1. Sb$_2$TeSe$_2$ (Pnma, no. 62), temperature: 600, carriers: electrons, doping: 19: r2SCAN second-best-axis μ$_n$ at 600 K computed with AMSET 14 cm2/V·s, relative contribution of polar optical phonons to electron scattering in the pure crystal at 600 K 90 %, polar optical phonon scattering rate of electrons in the pure crystal at 600 K 202.3 per ps, electron mobility at n = 10¹⁹ cm⁻³ and 600 K (AMSET) 14 cm2/V·s, σ (AMSET, n$_e$ = 10¹⁹ cm⁻³, T = 600 K) 23 S/cm, (S²σ)_max along the best-performing axis (n-type, T = 600 K, AMSET) 20.8 μW/(cm K²)